Computed values

## isolated La atom dissolved in bond-switching-generated amorphous SiO2 of standard density, q = +2 e, Fermi level in mid-gap, arithmetic mean over the global-minimum sites of the cells
DD-PBE0 on r2SCAN geometries results
remark: not checked against measurements; the glass is a bond-switching model
solution energy with a gas-phase La atom as reference: -5.71 eV

## CZr (space group Fm-3m), O at a vacancy trap on the Zr sublattice, O coordinated to 5 Zr, host C displaced off-site, vacancy formation energy included, O from H2O releasing H2, removed Zr referenced to elemental Zr
r2SCAN+rVV10 on rescaled r2SCAN geometries results
remark: not checked against measurements
dissolution energy neglecting zero-point vibrations: 4.92 eV
E_sol incl. r2SCAN ZPE: 4.68 eV

## IrO2 (space group P42/mnm), interstitial Re
PBEsol on r2SCAN geometries results
remark: not checked against measurements; it pushes an atom of Ir off its site
solution energy of Re relative to bulk Re: 4.48 eV

## interstitial Mn in a-SiN:H with 20 at.% H, q = +3 e, Fermi level in mid-gap, arithmetic mean over the global-minimum sites of the cells
r²SCAN results
remark: not checked against measurements; the glass is a bond-switching model; the guest binds to a flaw of the glass in some cells
solution energy relative to bulk Mn: 4.43 eV
solution energy with a gas-phase Mn atom as reference: 1.21 eV